First-principles data

The reaction In(CH3)3(g) → In(CH3)2* + CH3* (dissociative adsorption) at two bonded surface atoms (bare Ge and bare Ge) on Ge(110) surface with its remaining dangling bonds terminated by H (1.36 nm² simulation cell) was studied in r2SCAN+rVV10, where its length of the new In-Ge bond in the product equals 2.67 Å and its length of the new C-Ge bond in the product equals 1.97 Å.